{"formula": "monoclinic calcium manganese phosphide (Ca2MnP2)", "sg": "Cm", "xc": "DFT-PBE", "E_form [eV per atom]": -0.89}
{"formula": "rhombohedral thulium iron carbide (Tm2Fe17C3)", "sg": "R-3m", "xc": "DFT-PBE", "E_form [eV per atom]": -0.09}
{"formula": "tetragonal Ca-Zn-Pb compound CaZn2Pb2", "sg": "P4/nmm", "xc": "AM05", "E_form [eV per atom]": -0.09}
{"formula": "tetragonal PbZrO2Se", "sg": "P4/mmm", "xc": "DFT (LDA)", "E_form [eV per atom]": -2.04}
{"formula": "CuSe", "sg": "P4/nmm", "xc": "r2SCAN+D3(BJ)", "E_form [eV per atom]": -0.11, "expt.": "CuSe (α, P63/mmc): formation enthalpy -39.5 kJ/mol, or -0.205 eV/atom (298.15 K, direct synthesis calorimetry)"}
{"formula": "monoclinic Sn4S2SeTe", "sg": "Pm", "xc": "optB88-vdW", "E_form [eV per atom]": -0.48}
{"formula": "tetragonal lead calcium tin oxide (PbCaSn2O6)", "sg": "P4/mmm", "xc": "SevenNet-l3i5 (machine-learned potential)", "E_form [eV per atom]": -1.70}
{"formula": "NbSe2", "case": "sheet", "xc": "DFT-PBE", "remark": "doubtful: it includes the strain energy of another functional's geometry", "E_form [eV per atom]": -0.85}
{"formula": "trigonal cobalt silver aluminum arsenide (Co2Ag2AlAs)", "sg": "P3m1", "xc": "DFT-PBE", "E_form [eV per atom]": 0.07}
{"formula": "PbCaNb2O6", "sg": "P4/mmm", "xc": "SevenNet-l3i5 (machine-learned potential)", "E_form [eV per atom]": -2.29}
{"formula": "defect chalcopyrite HgAl2S4", "xc": "DFT-r2SCAN", "E_form [eV per atom]": -1.00}
{"formula": "orthorhombic manganese cobalt germanide (Mn3Co4Ge4)", "sg": "Immm", "xc": "DFT-PBE", "E_form [eV per atom]": -0.09}
{"formula": "tetragonal Ga3PAs2", "sg": "I-4m2", "xc": "MACE-MPA-0 (machine-learned potential)", "E_form [eV per atom]": -0.37}
{"formula": "rhombohedral scandium indium aluminum nitride (Sc2InAlN4)", "sg": "R-3m", "xc": "DFT-r2SCAN", "remark": "doubtful: it includes the strain energy of another functional's geometry", "E_form [eV per atom]": -1.36}
{"formula": "trigonal gallium aluminum nitride (Ga2AlN3)", "sg": "P3m1", "case": "P3m1 order with 33% unlike pairs", "xc": "DFT-PBEsol", "E_form [eV per atom]": -0.92}
{"formula": "ScAlN2", "sg": "P4/mmm", "xc": "PET-OMat-S (machine-learned potential)", "E_form [eV per atom]": -1.44}